HISS predicts that a-InGaZnO4:H_i (model 6 (168 atoms/cell)) (remark: a learned potential made the glass; not checked against measurements) has a transition level below conduction band (+1/-1, between each charge's most stable site, counting only the hydride at -1) of -0.61 eV and a transition level below conduction band (+1/-1, between each charge's most stable site) of -0.43 eV.
HSE06 (relaxed in HSE06) predicts that N on O's site in amorphous In-Zn oxide (In:Zn = 1:5) (at an O site originally bonded to Zn at 2.02 Å, Zn at 2.04 Å, Zn at 2.05 Å, In at 2.30 Å) (remark: a learned potential made the glass; not checked against measurements, and a related check on crystals missed; one site in one model) has a transition level below conduction band (+1/0) of 0.30 eV, a transition level below conduction band (0/-1) of 0.80 eV, a transition level above valence band (+1/-1) of 1.46 eV, a transition level above valence band (+1/0) of 1.71 eV and a transition level above valence band (0/-1) of 1.21 eV.
HISS predicts that interstitial O in amorphous In-Ga-Zn-O with an In:Ga:Zn atomic ratio of 2:1:3 (site whose q = 0 relaxed structure is a peroxide, cation distances 2.09 Å (In) and 2.19 Å (In) for one O, 2.20 Å (In) and 2.24 Å (Zn) for the other) (remark: a learned potential made the glass; not checked against measurements, and a related check on crystals missed; a single hole may be bound too weakly; one site in one model) has a transition level below conduction band (0/-1) of 1.24 eV, a transition level below conduction band (-1/-2) of 1.37 eV, a transition level above valence band (0/-1) of 1.93 eV and a transition level above valence band (-1/-2) of 1.79 eV.
HSE06 (relaxed in HSE06) gives substitutional Cl at the O site in a-InGaZnO with In:Ga:Zn = 3:1:1 (O site, d(In–O) = 2.06, 2.06, 2.17 Å in the defect-free cell) (remark: a learned potential made the glass; not checked against measurements; one site in one model; includes a lasting rearrangement of the glass) a transition level below conduction band (+1/-1) of -0.60 eV.
DD-PBE0 predicts that an interstitial O2 molecule in amorphous Ga2O3 (at a site beside a void where it rests at charge 0 as a triplet O2 molecule, with O bonded to no metal, and O bonded to no metal) (remark: a learned potential made the glass; not checked against measurements, and a related check on crystals missed; one site in one model) has a transition level below conduction band (0/-2) of 1.56 eV, a transition level below conduction band (0/-1) of 1.56 eV and a transition level below conduction band (-1/-2) of 1.57 eV.
DD-PBE0 predicts that N_O in amorphous In-Ga oxide (In:Ga = 1:2) (at an O position whose bonds to Ga were 1.88, 1.94, 2.03 and 2.07 Å long before the defect was created) (remark: a learned potential made the glass; not checked against measurements, and a related check on crystals missed; a single hole may be bound too weakly; one site in one model) has a transition level below conduction band (+1/0) of 1.26 eV, a transition level below conduction band (0/-1) of 1.71 eV, a transition level above valence band (+1/0) of 2.83 eV and a transition level above valence band (0/-1) of 2.37 eV.
HSE06 (relaxed in HSE06) predicts that N_O in amorphous In-Ga oxide (In:Ga = 2:1) (threefold O site in the pristine host, with Ga at 1.83 Å and In at 2.11 and 2.19 Å) (remark: a learned potential made the glass; not checked against measurements, and a related check on crystals missed; one site in one model) has a transition level below conduction band (+1/0) of 0.93 eV, a transition level below conduction band (0/-1) of 0.39 eV, a transition level above valence band (+1/-1) of 1.90 eV, a transition level above valence band (+1/0) of 1.64 eV and a transition level above valence band (0/-1) of 2.17 eV.
HISS gives an intact O2 molecule in the interstitial space of amorphous In–Ga–Zn oxide (In/Ga/Zn = 5/1/3) (at a site beside a void where it rests at charge -1 as a superoxide ion, with O bonded to In at 2.46 Å, and O bonded to Zn at 2.09 Å, Zn at 2.16 Å) (remark: a learned potential made the glass; not checked against measurements, and a related check on crystals missed; one site in one model) a transition level below conduction band (-1/-2) of 0.57 eV.
HSE06 predicts that Cl_O in amorphous In-Ga oxide (In:Ga = 3:1) (site: O, original bond lengths: O–Ga 1.89 and 1.98 Å, O–In 2.15 and 2.45 Å) (remark: a learned potential made the glass; not checked against measurements; one site in one model; the ion has left its site, so it's more like an interstitial near a neutral vacancy; includes a lasting rearrangement of the glass) has a transition level below conduction band (+1/-1) of -1.61 eV.
r²SCAN+rVV10 gives free-standing hexagonal BN monolayer with one N atom replaced by Se (remark: the conduction band edge is a weakly bound state; such values missed their lab check) a transition level below conduction band (+1/0) of 2.71 eV and a transition level below conduction band (0/-1) of 1.22 eV.
r²SCAN predicts that substitutional Cl at the O site in a-InGaZnO with In:Ga:Zn = 1:1:4 (at an O position whose bonds to Zn were 1.94, 1.99, 2.01 and 2.02 Å long before the defect was created) (remark: a learned potential made the glass; not checked against measurements; one site in one model; may include the glass's own relaxation; in a larger cell the conduction band may take its electrons) has a transition level below conduction band (+1/-1) of -1.10 eV.
r²SCAN gives an intact O2 molecule in the interstitial space of amorphous In–Ga–Zn oxide (In/Ga/Zn = 1/4/1) (adjacent to a void, where the charge 0 state is a triplet O2 molecule with one O bound to In (2.62 Å) and one bound to no metal) (remark: a learned potential made the glass; not checked against measurements, and a related check on crystals missed; one site in one model) a transition level below conduction band (-1/-2) of 0.65 eV.
DD-PBE0 predicts that N_O in amorphous Ga-Zn oxide (Ga:Zn = 2:1) (in place of an O atom that had two Ga neighbors at 1.81 and 1.88 Å and one Zn neighbor at 1.99 Å) (remark: a learned potential made the glass; not checked against measurements, and a related check on crystals missed; a single hole may be bound too weakly; one site in one model) has a transition level below conduction band (+1/0) of 2.34 eV, a transition level below conduction band (0/-1) of 1.49 eV, a transition level above valence band (+1/0) of 2.32 eV and a transition level above valence band (0/-1) of 3.17 eV.
HSE06 (relaxed in HSE06) predicts that N on O's site in amorphous In-Ga oxide (In:Ga = 1:1) (at an O site originally bonded to Ga at 1.89 Å, Ga at 1.92 Å, In at 2.16 Å, Ga at 2.20 Å) (remark: a learned potential made the glass; not checked against measurements, and a related check on crystals missed; the RPA puts such levels lower in energy; one site in one model; includes a lasting rearrangement of the glass) has a transition level below conduction band (+1/-1) of 0.98 eV.
HSE06 (relaxed in HSE06) predicts that interstitial H in amorphous In-Ga-Zn-O with an In:Ga:Zn atomic ratio of 2:1:1 (model 2 (171 atoms/cell)) (remark: a learned potential made the glass; not checked against measurements; the RPA puts such levels lower in energy) has a transition level below conduction band (+1/-1, between each charge's most stable site, counting only the hydride at -1) of -0.86 eV and a transition level below conduction band (+1/-1, between each charge's most stable site) of -0.40 eV.
r²SCAN gives substitutional N at the O site in a-InGaZnO with In:Ga:Zn = 3:1:2 (on the oxygen site formerly bound to zinc at 1.93 and 2.22 Å and to indium at 2.17 and 2.26 Å) (remark: a learned potential made the glass; not checked against measurements, and a related check on crystals missed; a single hole may be bound too weakly; one site in one model) a transition level below conduction band (+1/0) of 0.49 eV, a transition level below conduction band (0/-1) of 0.10 eV, a transition level above valence band (+1/0) of 0.43 eV and a transition level above valence band (0/-1) of 0.82 eV.
HISS gives an interstitial O2 molecule in amorphous In-Ga-Zn oxide (In:Ga:Zn = 2:1:2) (at a site beside a void where it rests at charge 0 as a triplet O2 molecule, with O bonded to Zn at 2.35 Å, and O bonded to In at 2.56 Å) (remark: a learned potential made the glass; not checked against measurements, and a related check on crystals missed; one site in one model) a transition level below conduction band (0/-2) of 0.90 eV, a transition level below conduction band (0/-1) of 0.97 eV and a transition level below conduction band (-1/-2) of 0.82 eV.
r²SCAN predicts that substitutional N at the O site in a-InGaZnO with In:Ga:Zn = 3:2:1 (in place of an O atom that had two Ga neighbors at 1.86 and 1.95 Å and one In neighbor at 2.15 Å) (remark: a learned potential made the glass; not checked against measurements, and a related check on crystals missed; a single hole may be bound too weakly; one site in one model) has a transition level below conduction band (+1/0) of 0.62 eV, a transition level below conduction band (0/-1) of 0.26 eV, a transition level above valence band (+1/0) of 0.80 eV and a transition level above valence band (0/-1) of 1.15 eV.
r²SCAN predicts that substitutional F at the O site in a-InGaZnO with In:Ga:Zn = 10:1:1 (threefold O site in the pristine host, with Ga at 1.84 Å and In at 2.04 and 2.14 Å) (remark: a learned potential made the glass; not checked against measurements; one site in one model; in a larger cell the conduction band may take its electrons; includes a lasting rearrangement of the glass) has a transition level below conduction band (+1/-1) of -0.88 eV.
DD-PBE0 predicts that an interstitial O2 molecule in amorphous In-Zn oxide (In:Zn = 5:1) (at a site beside a void where it rests at charge 0 as a triplet O2 molecule, with O bonded to In at 2.65 Å, and O bonded to In at 2.54 Å) (remark: a learned potential made the glass; not checked against measurements, and a related check on crystals missed; one site in one model) has a transition level below conduction band (0/-2) of 0.49 eV, a transition level below conduction band (0/-1) of 1.04 eV and a transition level below conduction band (-1/-2) of -0.05 eV.
DD-PBE0 gives a peroxide defect formed by hole self-trapping (charge state +2) in amorphous In-Ga-Zn-O (In:Ga:Zn = 4:2:3) (on atoms within a few Å of an O site at the VBM, initially bonded to Zn (1.91 Å), In (2.11 Å) and In (2.12 Å)) (remark: a learned potential made the glass; not checked against measurements, and a related check on crystals missed; one site in one model) a transition level below conduction band (+2/0) of 1.87 eV and a transition level above valence band (+2/0) of 1.19 eV.
HISS gives an intact O2 molecule in the interstitial space of amorphous In–Ga–Zn oxide (In/Ga/Zn = 1/1/2) (void-adjacent site where it sits as triplet O2 in charge state 0, neither O bonded to a metal) (remark: a learned potential made the glass; not checked against measurements, and a related check on crystals missed; one site in one model) a transition level below conduction band (0/-1) of 1.03 eV.
DD-PBE0 predicts that a self-trapped-hole peroxide center with net charge +2 in amorphous In-Zn mixed oxide ([In]:[Zn] = 1:2) (on atoms within a few Å of an O site at the top of the valence band, originally bonded to Zn at 1.91 Å, Zn at 2.00 Å, In at 2.11 Å, Zn at 2.40 Å) (remark: a learned potential made the glass; not checked against measurements, and a related check on crystals missed; one site in one model) has a transition level below conduction band (+2/0) of 1.53 eV and a transition level above valence band (+2/0) of 1.14 eV.
HSE06 gives substitutional N at the O site in a-InGaZnO with In:Ga:Zn = 1:2:1 (threefold O site in the pristine host, with Ga at 1.86 Å and In at 2.06 and 2.16 Å) (remark: a learned potential made the glass; not checked against measurements, and a related check on crystals missed; the RPA puts such levels lower in energy; one site in one model; may include the glass's own relaxation) a transition level below conduction band (+1/-1) of 0.89 eV.